Computed values

GGA-PBEsol run on hexagonal AuReN₂ [P6₃/mmc] finished: shear modulus = 115 GPa, Young's modulus = 303 GPa
r²SCAN+rVV10 run on orthorhombic FeVW₆Se₁₆ [Pmm2] finished: largest atomic moment = 2.74 μB, magnetisation = 0.02 T, size of the spin polarisation at Fermi level = 100 %
r2SCAN meta-GGA run on double perovskite Sr₂AlTaO₆ finished: density = 6.74 g/cm³, energy above competing phases = -55 meV/atom, cohesive energy = 6.59 eV/atom
r²SCAN+rVV10 run on orthorhombic MgZnSbN₃ [Cmc2₁] finished: volume = 13.1 Å³ per atom